DFT (r2SCAN) run on Zr3NiRhAuZn3 (space group #174), 197Au Mössbauer spectrum finished: quadrupolar splitting for Au = 1.91 mm/s, gold electric field gradient (Vzz) = 18.0 ×10²¹ V/m², asymmetry parameter of the electric field gradient at Au = 0.00
DFT (r2SCAN) run on SrAuZn2In (space group #44), 197Au Mössbauer spectrum finished: quadrupolar splitting for Au = 1.26 mm/s, gold electric field gradient (Vzz) = 10.3 ×10²¹ V/m², asymmetry parameter of the electric field gradient at Au = 0.99
DFT (r2SCAN) run on La2IrZn (space group #11), 193Ir Mössbauer spectrum finished: quadrupolar splitting for Ir = 3.26 mm/s, iridium electric field gradient (Vzz) = 21.2 ×10²¹ V/m², asymmetry parameter of the electric field gradient at Ir = 0.04
r2SCAN+rVV10 run on Sr2CoIr (space group #160), 193Ir Mössbauer spectrum finished: quadrupolar splitting for Ir = 0.41 mm/s, iridium electric field gradient (Vzz) = 2.69 ×10²¹ V/m², asymmetry parameter of the electric field gradient at Ir = 0.00
r2SCAN+rVV10 run on TlIrCl6 (space group #166), 193Ir Mössbauer spectrum finished: quadrupolar splitting for Ir = 2.42 mm/s, iridium electric field gradient (Vzz) = 15.7 ×10²¹ V/m², asymmetry parameter of the electric field gradient at Ir = 0.00
DFT (r2SCAN) run on Zr4AuN2 (space group #63), 197Au Mössbauer spectrum finished: quadrupolar splitting for Au = 3.16 mm/s, gold electric field gradient (Vzz) = 29.1 ×10²¹ V/m², asymmetry parameter of the electric field gradient at Au = 0.38
r2SCAN+rVV10 run on C15H14AuCl2NS2 (space group #15), 197Au Mössbauer spectrum finished: quadrupolar splitting for Au = 0.97 mm/s, gold electric field gradient (Vzz) = 8.98 ×10²¹ V/m², asymmetry parameter of the electric field gradient at Au = 0.30
DFT (r2SCAN) run on YIrIn5 (space group #123), 193Ir Mössbauer spectrum finished: quadrupolar splitting for Ir = 0.68 mm/s, iridium electric field gradient (Vzz) = 4.42 ×10²¹ V/m², asymmetry parameter of the electric field gradient at Ir = 0.00
DFT (r2SCAN) run on MgIr2Ga (space group #123), 193Ir Mössbauer spectrum finished: quadrupolar splitting for Ir = -0.58 mm/s, iridium electric field gradient (Vzz) = -3.70 ×10²¹ V/m², asymmetry parameter of the electric field gradient at Ir = 0.32
DFT (r2SCAN) run on NiAu2Zn5 (space group #139), 197Au Mössbauer spectrum finished: quadrupolar splitting for Au = -0.08 mm/s
DFT (r2SCAN) run on MnGaIrO6 (space group #15), 193Ir Mössbauer spectrum finished: quadrupolar splitting for Ir = 1.88 mm/s, iridium electric field gradient (Vzz) = 11.0 ×10²¹ V/m², asymmetry parameter of the electric field gradient at Ir = 0.84
DFT (r2SCAN) run on SrNi2Ir (space group R3m), 193Ir Mössbauer spectrum finished: quadrupolar splitting for Ir = 2.67 mm/s, iridium electric field gradient (Vzz) = 17.3 ×10²¹ V/m², asymmetry parameter of the electric field gradient at Ir = 0.00